1. Cl-terminated α-cristobalite SiO2(101) (4.9 Cl nm⁻²), etch step (*O)3SiCl + HF(g) + NH3(g) → (*O)2SiClF + *OH + NH3(g) (HF breaking the Si-O back bond, with NH3 as the proton's relay), 1.63 nm² surface cell: transition-state theory on rev-vdW-DF2//r²SCAN+rVV10 (remark: r2SCAN+rVV10 missed its lab check on barriers; the products lie above the transition state) log10 of the rate constant of crossing the barrier in s⁻¹ (from the adsorbed state, 25 °C) 0.6, log10 of the rate constant of crossing the barrier in s⁻¹ (from the adsorbed state, 250 °C) 5.0, log10 of the rate constant of crossing the barrier in s⁻¹ (from the adsorbed state, 600 °C) 7.3